DFT results

WO₃(1̄01) (monoclinic tungsten trioxide structure) with an Ir(001) overlayer by r2SCAN+rVV10 (remark: this method failed a lab check: a work of adhesion's change between two substrates) => work of separation 0.820 J/m², work of adhesion (at most twice the metal's surface energy) 0.819 J/m², contact angle 140 degrees
Immm V3B4(001) on I4/mcm W2B(211) by r2SCAN+rVV10 => work of separation 5.32 J/m², shortest distance across 2.03 Å, contact potential -0.535 eV
I4/mmm La2O2Te(101) on Pnma SrY2O4(100) by r2SCAN+rVV10 => work of separation 0.984 J/m², shortest distance across 2.30 Å, interface dipole -0.0335 eV
P42/mnm RuO2(100) on P41212 TeO2(101) by r2SCAN+rVV10 (remark: this method failed a lab check: work of separation) => work of separation 0.822 J/m²
OsSi(110) (P2₁3)/PbZrO₃(100) (Pbam) stack by r2SCAN+rVV10 => work of separation 1.33 J/m², shortest distance across 1.61 Å, interface dipole 1.41 eV
P-3m1 Ba5Ta4O15(0001) on P63/mmc K3As(0001) by r2SCAN+rVV10 => work of separation 1.18 J/m², shortest distance across 2.63 Å, interface dipole -0.630 eV
Ti₈C₅(011̄2) (R3̄m)/GeO₂(100) (P4₂/mnm) stack by r2SCAN+rVV10 (remark: this method failed a lab check: work of separation) => work of separation 3.54 J/m²
TiAl₃(101) (I4/mmm)/HfS₂(0001) (P3̄m1) stack by r2SCAN+rVV10 (remark: this method failed a lab check: work of separation) => work of separation 1.02 J/m²
P6/mmm YB2(10-11) on Pnma TiSi(210) by r2SCAN+rVV10 => work of separation 2.30 J/m², shortest distance across 2.06 Å, contact potential -1.16 eV
Al(100) (Fm3̄m)/KAuO₂(010) (Pmmm) stack by r2SCAN+rVV10 (remark: this method failed a lab check: work of separation) => work of separation 0.218 J/m²
Fm-3m CaO(100) on R-3m B6O(01-12) by r2SCAN+rVV10 => work of separation 1.44 J/m², shortest distance across 1.46 Å, interface dipole -3.06 eV
Ta(100) (Im3̄m)/Hf₅Te₄(110) (I4/m) stack by r2SCAN+rVV10 => work of separation 2.09 J/m², shortest distance across 2.72 Å, contact potential 0.290 eV